With r²SCAN, we obtain for the +2 charge state of the peroxide created when holes self-trap in amorphous InGaZnO$_{4}$ with its density lowered to 5.53 g/cm³ (residing within a few Å of an O atom with states at the top of the valence band, original first shell: 1 Ga at 1.84 Å, 2 Zn at 1.87 and 1.91 Å) (remark: a learned potential made the glass; not checked against measurements, and a related check on crystals missed; a single hole may be bound too weakly; one site in one model; the holes would rather be in the valence band) an effective correlation energy U of -0.01 eV.